1. LiLuF<sub>4</sub> (I4<sub>1</sub>/amd): HSE06, on the structure from r²SCAN, of the electrons alone, at long wavelengths n (HSE06) 1.447, birefringence Δn calculated with HSE06 0.019; vs lab value: LiLuF4 (I41/a): refractive index = 1.49 (single crystal, at 1000 nm, along c)
2. ordered Hf<sub>0.3</sub>Ti<sub>0.7</sub>O<sub>2</sub> (P2/c): HSE06, on the structure from HSEsol, of the electrons alone, at long wavelengths n (HSE06) 2.308, birefringence Δn calculated with HSE06 0.158
3. BAsO3 (P212121): HSE06, on the structure from r²SCAN, of the electrons alone, at long wavelengths n (HSE06) 1.664, birefringence Δn calculated with HSE06 0.089
4. TiVO<sub>3</sub> (R3c): HSE06, on the structure from r²SCAN+U, of the electrons alone, at long wavelengths n (HSE06) 3.076, birefringence Δn calculated with HSE06 0.061
5. HgZnSi<sub>2</sub>As<sub>3</sub>P (P1): HSE06, on the structure from r²SCANh, of the electrons alone, at long wavelengths n (HSE06) 3.347, birefringence Δn calculated with HSE06 0.033